## HfFeRhIn (F-43m), neutral point defect Hf_{In}, 32-atom supercell, elemental reference states
hybrid DFT (HSE06) results
remark: doubtful: it includes the strain energy of another functional's geometry
defect formation energy: 0.18 eV

## HfPtPd2 (Cmcm), (001) surface plane, 6.9 Å thick film
DFT (r2SCAN) results
surface energy: 1.73 J/m²